Crystal  Case  Functional  Shortest H–Zr interatomic distance [angstrom]  Interatomic distance r_H–Zr (2nd nearest Zr) [angstrom]  H–Zr distance (3rd nearest Zr atom) [angstrom]  Shortest H–O interatomic distance [angstrom]  Interatomic distance r_H–O (2nd nearest O) [angstrom]
monoclinic zirconium oxide  H_O, -1 charged defect at the triply coordinated oxygen position  DFT (r2SCAN)  2.08  2.10  2.17  2.48  2.56